Simulation summary

Q: What does DFT-HSE06 give for hexagonal InLuO3 (P63cm) (temperature: 300)?
A: The lattice contribution to the thermal conductivity at 300 K, maximum over all directions (Boltzmann transport, HSE06) is 9.62 W/(m K), the isotopically pure mean κ_L at 300 K (HSE06, BTE) is 8.81 W/(m K), the four-phonon scattering fraction for heat-carrying phonons at 300 K (BTE, HSE06) is 4.2 %, the Λ_50 at 300 K (phonon BTE, HSE06) is 96.2 nm, the lattice contribution to the a-axis thermal conductivity at 300 K (HSE06 + BTE) is 8.39 W/(m K) and the HSE06 phonon thermal conductivity in the b direction at 300 K from Boltzmann transport theory is 8.39 W/(m K).

In the lab, GeO2 (phase not stated) shows a formation enthalpy of -580 kJ/mol (298 K).
Q: What does r²SCAN+U give for trigonal GeO2 (P-31m)?
A: The ΔE_f is -1.79 eV/atom.

Q: What does r²SCAN+U+rVV10 give for ScCrCl6 (P-31c) (remark: without scattering by spins)?
A: The κ_ph,a (300 K, r2SCAN+U BTE) is 4.74 W/(m K), the lattice thermal conductivity along the b axis at 300 K (BTE, r2SCAN+U) is 4.74 W/(m K), the r²SCAN+U Boltzmann transport lattice thermal conductivity κ_lat along [001] at 300 K is 0.87 W/(m K), the average lattice thermal conductivity of the isotopically pure crystal at 300 K (BTE, r2SCAN+U) is 3.50 W/(m K) and the phonon thermal conductivity at 300 K in the direction of best heat conduction, from r2SCAN+U with van der Waals interactions is 4.74 W/(m K).

Task: estimate the DFT-r2SCAN result for orthorhombic BaGeSe4Zn (Ama2).
Answer: high-frequency dielectric constant 5.55, lowest zone-center optical phonon frequency 39 cm⁻¹, maximum phonon frequency ω_max at Γ (with NAC) 305 cm⁻¹ and average frequency of the IR-active modes 105 cm⁻¹